First-principles data

rev-vdW-DF2 gives N2H4 adsorbed on Mo(110) precovered with 1.1 PhMe per nm² (lateral cell area: 1.75 nm²) a net Bader charge on the adsorbate of 0.00 e, a work function change on adsorption of -0.55 eV and a highest harmonic wavenumber of the adsorbate of 3327 cm-1.

DD-PBE0 on HSE06 geometries predicts that a Co_Hf center in HfSiO4 (hafnium silicate) (I41/amd) (charge 0, spin 5/2, about Cs symmetry, nucleus: Co with 6 O at 1.98 to 2.12 Å, part of the defect and with the most spin) has a net spin on the atom (in its Voronoi cell) of 3.270 electrons.

RPBE-D3//r2SCAN+rVV10 predicts that N2 on the (101) surface of α-cristobalite SiO2 carrying 4.9 F atoms per nm² (non-dissociative adsorption, θ = 0.61 nm⁻²) (remark: not checked against measurements) has an adsorption energy (negative if bound) of -0.14 eV.

HISS predicts that C on O's site with added H near the interface of amorphous HfO2 on amorphous In3GaZn2O8 (0.5 Å into the amorphous In3GaZn2O8 from interface 1) (remark: one site in one model; shallow levels aren't counted; the passivant doesn't stay bonded at the defect; the defect moves or rebonds away from this site; includes a wider rearrangement of the stack) has a stable charge with the Fermi level at the VBM of amorphous In3GaZn2O8 of 7 e and a stable charge with the Fermi level at the CBM of amorphous In3GaZn2O8 of -1 e.